DFT results

## NbSn2Se6 [C2/m], at 1.5 GPa
r²SCAN+D3(BJ) results
density of states N(E) averaged over approximately EF ± 0.2 eV: 0.202 states/eV per atom

## V2MoSe2Te4 [#156], constrained to the Nb2MoSe2Te4 lattice
vdW-DF-C09 results
density of states N(E) averaged over approximately EF ± 0.2 eV: 0.229 states/eV per atom
spin polarization near the Fermi level: -7.69 %
maximum atom-resolved spin moment: 1.080 μB

## MnFe3Pd3Ni [#25], at a pressure of 2 GPa
PBEsol results
density of states N(E) averaged over approximately EF ± 0.2 eV: 0.698 states/eV per atom
spin polarization near the Fermi level: -52.88 %
maximum atom-resolved spin moment: 3.393 μB

## Nb2AlC MAX phase [P63/mmc], +2.4% uniaxial strain along [11-20]
r2SCAN results
density of states N(E) averaged over approximately EF ± 0.2 eV: 0.375 states/eV per atom
total energy per atom referenced to zero strain: 6.606 meV/atom
uniaxial normal stress (compression negative): 5.759 GPa